DFT results

Fe3 Ga1 Pt4 (space group Pmmm, no. 47) / HSE06 (remark: doubtful: it includes the strain energy of another functional's geometry) / heat of formation: -0.58 eV atom⁻¹